Simulation summary

[PBE] Lu12Fe2Pb3 in I4/mmm: lattice parameter along the a axis = 9.511 Å, c-axis lattice parameter = 9.815 Å
[AM05] cubic RbKAg₂ in Fm3̄m, at p = 2 GPa: volume per atom = 30 Å3/atom
[r2SCAN] monoclinic ZrTi₃Ge₄Si₄ in C2, uniaxial [001] strain of -0.5%: lattice parameter along the a axis = 8.546 Å, cell length b = 5.003 Å, c-axis lattice parameter = 8.714 Å, density = 5.685 g/cm^3, average distance from each atom to its closest neighbor = 2.573 Å, shortest bond length from Ti to its first coordination sphere = 2.578 Å
[vdW-DF-cx] trigonal BiPTe in P3m1: ΔHf = 0.1 eV per atom
[PBE+D3(BJ)] hexagonal BiVC₂ in P6₃mc (remark: without LO-TO splitting): highest phonon wavenumber at q = 0 (without LO–TO splitting) = 725 cm⁻¹
[PBE] monoclinic AuSbS₂ in C2/m: density of states at the Fermi energy = 0.225 states/eV per atom, average vF = 7.730 10⁵ m/s
[LDA] Ba3ZrTi2O9 in Amm2, -1% biaxial strain in the (001) plane (remark: doubtful: the result may have an error that comes from the set-up or the analysis): hole effective mass mh* harmonically averaged over directions = 1.250 m_0
[r2SCAN] CsCu2Cl3 in Cmcm: longest center-to-vertex distance in the Cs coordination polyhedron = 3.629 Å